Simulation summary

1. WMoSe4 in P-6m2, neutral Mo-on-Se antisite (MoSe) (next to 3 W), vs. pure elements, 24 atoms/cell: rev-vdW-DF2 formation energy 4.95 eV